Simulation summary

Q: What does DFT (PBE) give for hexagonal Rb$_2$Ni$_3$Se$_4$ (P6$_3$/mmc)?
A: The magnetization M is 0.00 μB per atom.

Q: What does r2SCAN meta-GGA give for hexagonal Li$_3$Bi (P6/mmm)?
A: The magnetization M is 0.00 μB per atom.

Task: estimate the r2SCAN meta-GGA result for rhombohedral Cs$_2$RbAg$_3$Sb$_2$ (R-3m).
Answer: magnetization M 0.00 μB per atom

Task: estimate the r2SCAN+rVV10 result for orthorhombic Ra$_2$CdAs$_2$ (Cmc2$_1$).
Answer: magnetization M 0.00 μB per atom